{"formula": "orthorhombic Ge2 Nb1 O6 Y1", "sg": "Amm2", "xc": "GGA-PBEsol", "remark": "without LO-TO splitting", "highest Γ-point phonon frequency [cm-1]": 772}
{"formula": "HfZrCo2Ni2Zn2", "sg": "P-4m2", "xc": "RPA@r2SCAN", "mixing enthalpy with respect to F4̄3m ZrCoNiZn and F4̄3m HfCoNiZn [meV atom⁻¹]": -13.21}
{"formula": "In3Ga5As8", "sg": "Fmm2", "case": "neutral Ga-on-In antisite (site 2 of 2), 32-atom cell, from the pure elements", "xc": "r²SCAN", "formation enthalpy [eV]": -0.12}
{"formula": "Hf3Zr3CN5", "sg": "Pmm2", "case": "neutral N vacancy (site 4 of 5), 24-atom cell", "xc": "optB88-vdW", "DOS near EF (about ±0.4 eV) [states/eV per atom]": 0.317}
{"formula": "trigonal Ba1 Co1 O2", "sg": "P3₁21", "case": "(101̄0) surface plane, t_film = 11.5 Å", "xc": "rigid-ion Morse (force field)", "surface energy σ [J/m²]": 1.08}
{"formula": "orthorhombic Ir1 O1 Ti3", "sg": "Cmcm", "case": "(110) surface plane, t_film = 11.4 Å", "xc": "r2SCAN+rVV10", "remark": "doubtful: the cells may differ in a second way, such as a distortion that only some of them made, so their differences needn't come from the stated change", "workfunction [eV]": 3.61}
{"formula": "hexagonal Al3 Hf2 Zr2", "sg": "P6/mmm", "case": "Ti(Zr) center, 1 out of 12", "xc": "r2SCAN+SOC", "DOS near EF (about ±0.4 eV) [states/eV per atom]": 0.527}
{"formula": "trigonal Ag2 Pt7", "sg": "P3̄1m", "case": "(0001) surface plane, t_film = 20.7 Å", "xc": "GGA-PBEsol", "calculated bandgap [eV]": 0.00}
{"formula": "orthorhombic Ag1 Cu9", "sg": "Cmmm", "case": "V(Ag) (q = 0) center, 50-atom simulation cell", "xc": "r²SCAN", "DOS near EF (about ±0.4 eV) [states/eV per atom]": 0.276}
{"formula": "tetragonal Ga3 Hf1 Ni4", "sg": "P4/mmm", "xc": "r²SCAN", "DOS near EF (about ±0.4 eV) [states/eV per atom]": 0.498}
{"formula": "hexagonal B1 Ir1", "sg": "P6₃/mmc", "case": "O(B) center, 1 out of 16", "xc": "r²SCAN", "a-axis length [Å]": 3.509, "unit-cell parameter c [Å]": 4.019, "average bond length at the dopant site (2 nearest neighbors) [Å]": 1.694, "lattice volume change on a per-atom basis [%]": 2.321}
{"formula": "alpha-Y", "case": "Sc(Y) center, 1 out of 36", "xc": "r2SCAN+rVV10+SOC", "DOS near EF (about ±0.4 eV) [states/eV per atom]": 1.605}
{"formula": "monoclinic Hf2 Sb4 Ta3", "sg": "Cm", "xc": "PET-MAD-S 1.6 (machine-learned potential)", "transverse sound velocity vt of the polycrystalline aggregate [km/s]": 2.089, "Debye temperature from elastic wave velocities [K]": 247.6}
{"formula": "hexagonal As3 Co6 Mg1 Sb1", "sg": "P6̄m2", "case": "Mg(Co) (q = 0) center (4-fold site), 33-atom cell, chemical potentials of the pure elements", "xc": "GGA-PBEsol", "formation enthalpy [eV]": 1.20}
{"formula": "tetragonal Mo1 Nb2 Zn1", "sg": "P4/mmm", "case": "(110) surface plane, t_film = 11.5 Å", "xc": "r²SCAN", "average nearest-neighbor distance [Å]": 2.708, "slab thickness between the outermost nuclei [Å]": 9.562, "separation of the closest pair of atoms [Å]": 2.640}
{"formula": "orthorhombic P4 Pd1 Sr3", "sg": "Immm", "case": "(010) surface plane, t_film = 13.6 Å", "xc": "r2SCAN+SOC", "DOS near EF (about ±0.2 eV) [states/eV per atom]": 0.362}
{"formula": "monoclinic S2 Si1", "sg": "P2₁/c", "case": "In(Si) center, x_In = 25%", "xc": "r²SCAN", "total spin moment ms of the cell [μB]": 1, "largest atomic spin magnetic moment [μB]": 0.339}
{"formula": "ScCo6Ge4Si2", "sg": "P6/mmm", "case": "(10-11) surface, 3.7 Å film", "xc": "GGA-PBEsol", "workfunction [eV]": 4.68}
{"formula": "orthorhombic Mg1 O6 Pd3", "sg": "Cmmm", "case": "Ir(Pd) center (6-fold site), 1 out of 12", "xc": "HSE", "calculated widest DOS gap near the Fermi level EF [eV]": 1.205, "calculated energy of the lowest unoccupied state relative to the highest occupied state [eV]": 1.205, "total spin moment ms of the cell [μB]": 1, "largest atomic spin magnetic moment [μB]": 0.588}
{"formula": "monoclinic C1 Na2 S3", "sg": "C2/c", "case": "S(C) (q = 0) center, 36-atom simulation cell", "xc": "optPBE-vdW", "calculated widest DOS gap near the Fermi level EF [eV]": 1.394, "calculated energy of the lowest unoccupied state relative to the highest occupied state [eV]": 1.394}
{"formula": "monoclinic Bi1 Sb3 Te6", "sg": "Pm", "case": "two-dimensional structure, 1 monolayer", "xc": "r2SCAN+D3(BJ)", "harmonic mean of the directional hole effective masses [m_0]": 0.501}
{"formula": "monoclinic Al1 B2 Fe1 Mn1", "sg": "C2/m", "xc": "optB88-vdW", "remark": "doubtful: it includes the strain energy of another functional's geometry", "formation enthalpy [eV/atom]": -0.40}
{"formula": "monoclinic Co2 Ni2 Ru1", "sg": "C2/m", "xc": "PBEsol+DMFT", "largest long-lived d-shell local moment in the paramagnetic state [μB]": 0.805, "maximum equal-time d-shell moment [μB]": 1.636, "QP mass enhancement": 2.059}
{"formula": "tetragonal Cu1 Ga2 Sc2", "sg": "P4/mbm", "case": "(100) surface plane, t_film = 9.7 Å", "xc": "GGA-PBEsol", "surface energy σ [J/m²]": 1.66}
{"formula": "rhombohedral In2 S4 Zn1", "sg": "R3m", "xc": "vdW-DF3-opt2", "calculated bandgap [eV]": 0.20, "lab value": "In2 S4 Zn1 (phase not stated): band gap = 2.6 eV (single crystal, photoelectric measurements)"}
{"formula": "Ba4Bi2O", "sg": "P21/m", "case": "neutral Bi vacancy (11-fold site), 28-atom cell", "xc": "HSE", "calculated widest DOS gap near the Fermi level EF [eV]": 0.262, "calculated energy of the lowest unoccupied state relative to the highest occupied state [eV]": 0.196, "total spin moment ms of the cell [μB]": 1, "largest atomic spin magnetic moment [μB]": 0.025}
{"formula": "orthorhombic B2 Ca1 Ir2", "sg": "Fddd", "case": "(010) surface plane, t_film = 4.6 Å", "xc": "HSE", "workfunction [eV]": 4.37}
{"formula": "monoclinic As1 O6 Sb1 U1", "sg": "Cm", "case": "two-dimensional structure, 2 layers thick", "xc": "r2SCAN+D3(BJ)", "remark": "doubtful", "electron affinity (EA) [eV]": 4.31}
{"formula": "tetragonal P4 Pd1 Si3", "sg": "I4̄2m", "case": "Bi(Si) center (site 2 of 2), 1 out of 12", "xc": "MS2", "remark": "doubtful: it includes the strain energy of another functional's geometry", "energy of substitution [eV]": 2.10}
{"formula": "trigonal C1 N1 S2 Y4", "sg": "P3̄m1", "case": "S(N) (q = 0) center, 32-atom simulation cell", "xc": "r²SCAN", "mean outward relaxation of the nearest neighbours around the defect [Å]": 0.149, "largest displacement of a host atom [Å]": 0.152}
{"formula": "orthorhombic Al4 Au3 Ca2 Si2", "sg": "Cmmm", "case": "(110) surface plane, t_film = 8.1 Å", "xc": "r²SCAN", "average nearest-neighbor distance [Å]": 2.596, "slab thickness between the outermost nuclei [Å]": 7.099, "separation of the closest pair of atoms [Å]": 2.312}
{"formula": "Zn4SnGeO8", "sg": "I-4m2", "case": "Bi substituting for Zn, 1 in 8", "xc": "LDA", "remark": "doubtful: it includes the strain energy of another functional's geometry", "energy of substitution [eV]": 3.12}